Simulation summary

Crystal & Case & Method & Remark & Lowest eigenvalue of the elastic dipole tensor in charge state -1, with the Fermi level at the VBM (positive for lattice expansion) [eV] & Middle eigenvalue of the elastic dipole tensor, charge state -1, E_F at the valence band maximum (positive for lattice expansion) [eV] & Largest principal value of the elastic dipole tensor in charge state -1 with the Fermi level at the VBM (positive for lattice expansion) [eV] \\
\hline
3C-SiC & complex formed by carbon-site boron and silicon-site aluminum (B_{C}–Al_{Si}), lowest formation energy configuration for each q & HSE06 & not checked against measurements & 6.3 & 15.3 & 15.3 \\